First-principles data

thallium fluoride (TlF) in Cmcm, orthorhombic; r²SCAN+rVV10; energy difference ΔE with respect to the Pbcm phase 21.60 meV atom⁻¹